RPBE//rev-vdW-DF2 run on reaction Ru(chd)(CO)3* → Ru(CO)3* + chd* on Ru(10-15) precovered with 11.8 H per nm², 1.69 nm² cell, chd: 1,3-cyclohexadiene (remark: DFT didn't follow the whole path) finished: apparent activation barrier, referenced to the gas-phase reactant = 1.65 eV